We ran PBEsol on a trigonal KAsSeO₆(112̄0) slab (space group P312, no. 149) (film 9.7 angstroms in thickness) and found that its electron affinity is 5.17 eV.
When tetragonal CoMn₂ (space group I4₁/amd, no. 141) is calculated with r²SCAN (remark: not the ground state; doubtful: it relaxed to a cell whose proportions differ from the given one's by over 8%), the formation enthalpy is 0.07 eV/atom.